{"compound": "CaB₂C₂", "space_group": "I4/mcm", "method": "HSE06", "remark": "or more", "least vertical distance from the electrons' band to the next, near its edge, in HSE06 [eV]": 3}
{"compound": "Zr₂Se₃S₃", "space_group": "Pm", "system": "pair: S Se", "method": "a learned potential", "cost of the cheapest exchange of two atoms by a learned potential, in cells that it relaxed and DFT didn't [eV]": -0.15, "height of the lowest other order in the smallest cells, or in any if it lies clearly below the crystal, by a learned potential, in cells that it relaxed and DFT didn't [meV per atom]": -45}
{"compound": "La₉Ni₅O₁₉", "space_group": "Fmm2", "system": "Ca in an interstitial position (Caᵢ)", "method": "r²SCAN+U", "remark": "may include the filling of a band", "binding energy of one added Ca atom [eV]": 5.66, "voltage for one added Ca atom [V]": 2.83}
{"compound": "GeVO(PO4)", "space_group": "P-1", "method": "r²SCAN+U", "bulk modulus [GPa]": 43}
{"compound": "NaSn2Se3", "space_group": "Immm", "system": "(101) surface", "method": "r²SCAN+rVV10", "surface energy [J/m2]": 0.41}
{"compound": "Rb2TcBr4Cl2", "space_group": "I4/mmm", "method": "r²SCAN+rVV10", "largest atomic moment [μB]": 2.08, "magnetisation [T]": 0.00, "lead of parallel spins over the best other order [meV per magnetic atom]": -12}
{"compound": "Sr₈YMn₁₅Sb₁₆", "space_group": "Cm", "method": "r²SCAN+rVV10", "shear modulus [GPa]": 26, "Young's modulus [GPa]": 66}
{"compound": "hexagonal perovskite Ba₅Ta₄O₁₅", "method": "r2SCAN", "binding energy of a hydrogen-like donor [meV]": 34.3, "orbital radius of a hydrogen-like donor [Å]": 5.89, "static permittivity that screens a point charge": 36.4}
{"compound": "BiGaTe2", "space_group": "R3m", "method": "r²SCAN+rVV10", "density [g/cm³]": 6.79, "energy above competing phases [meV/atom]": 175, "cohesive energy [eV/atom]": 2.79}
{"compound": "PrAsO3", "space_group": "P21/m", "method": "r²SCAN+rVV10", "volume [Å³/atom]": 13.6}
{"compound": "Gd2GeB2O8", "space_group": "Pbcn", "method": "r2SCAN", "density [g/cm³]": 6.39, "energy above competing phases [meV/atom]": -8, "cohesive energy [eV/atom]": 6.59}
{"compound": "(001) Hf₂Sb₃Te surface", "space_group": "P4mm", "method": "RPBE", "adsorption energy of OH by RPBE [eV]": -0.56}